r²SCAN run on monoclinic Hf2TiNi2Pd2As4 (Pm) finished: Hf 5d contribution to N(E_F) in states per eV per Hf atom = 0.18, Ti 3d contribution to N(E_F) in states per eV per Ti atom = 0.47, Ni 3d contribution to N(E_F) in states per eV per Ni atom = 0.13, Pd 4d contribution to N(E_F) in states per eV per Pd atom = 0.060, As 4s contribution to N(E_F) in states per eV per As atom = 0.004, As 4p contribution to N(E_F) in states per eV per As atom = 0.057
r2SCAN+rVV10 run on rhombohedral Ba2MgGa (R3m) finished: Ba 5d contribution to N(E_F) in states per eV per Ba atom = 0.67, Ga 4s contribution to N(E_F) in states per eV per Ga atom = 0.012, Ga 4p contribution to N(E_F) in states per eV per Ga atom = 0.76
r²SCAN run on Rh3AuGe4 (Pm) finished: Rh 4d contribution to N(E_F) in states per eV per Rh atom = 0.24, Au 5d contribution to N(E_F) in states per eV per Au atom = 0.058, Ge 4s contribution to N(E_F) in states per eV per Ge atom = 0.027, Ge 4p contribution to N(E_F) in states per eV per Ge atom = 0.15
r²SCAN run on tetragonal Nb5MnRu10B4 (P4/m) finished: Nb 4d contribution to N(E_F) in states per eV per Nb atom = 0.46, Mn 3d contribution to N(E_F) in states per eV per Mn atom = 0.64, Ru 4d contribution to N(E_F) in states per eV per Ru atom = 0.34, B 2p contribution to N(E_F) in states per eV per B atom = 0.075
r²SCAN run on MnRh4Sn2 (R-3m) finished: Mn 3d contribution to N(E_F) in states per eV per Mn atom = 0.24, Rh 4d contribution to N(E_F) in states per eV per Rh atom = 0.41, Sn 5s contribution to N(E_F) in states per eV per Sn atom = 0.038, Sn 5p contribution to N(E_F) in states per eV per Sn atom = 0.17
r²SCAN run on cubic V6Ni16Si7 (Fm-3m) finished: V 3d contribution to N(E_F) in states per eV per V atom = 1.33, Ni 3d contribution to N(E_F) in states per eV per Ni atom = 0.46, Si 3p contribution to N(E_F) in states per eV per Si atom = 0.22
r2SCAN+rVV10 run on Ba3AgAs4 (Immm) finished: Ba 5d contribution to N(E_F) in states per eV per Ba atom = 0.12, Ag 4d contribution to N(E_F) in states per eV per Ag atom = 0.095, As 4s contribution to N(E_F) in states per eV per As atom = 0.008, As 4p contribution to N(E_F) in states per eV per As atom = 0.26
r²SCAN run on tetragonal Ti2Ni2Rh (P4/mbm) finished: Ti 3d contribution to N(E_F) in states per eV per Ti atom = 1.36, Ni 3d contribution to N(E_F) in states per eV per Ni atom = 0.39, Rh 4d contribution to N(E_F) in states per eV per Rh atom = 0.46